First-principles data

MS1 predicts that ScTi2N2 (010) [Immm] (film thickness 8.2 Å) has a work function of 2.88 eV. r2SCAN predicts that Ta2Nb7 (010) [C2/m] (film thickness 7.0 Å) has a work function of 4.69 eV. PBEsol gives the (110) surface of AuCu3 [Pmmm] (4.3 Å film) a work function of 5.08 eV. HSE06 gives the (101) surface of SrLa3Zn2 [P4/mmm] (7.2 Å film) a work function of 2.85 eV. GAM predicts that V8Pt (101) [I4/mmm] (film thickness 8.6 Å) has a work function of 3.62 eV. BEEF-vdW predicts that Ti2NiAu (110) [P4mm] (film thickness 4.5 Å) has a work function of 4.34 eV. HSE06 predicts that Hf4CN3 (110) [P4/mmm] (film thickness 6.8 Å) (remark: doubtful) has a work function of 2.27 eV. BEEF-vdW gives Sc2AuAl3 (10-10) [P6_3/mmc] (film thickness 9.3 Å) a work function of 3.76 eV.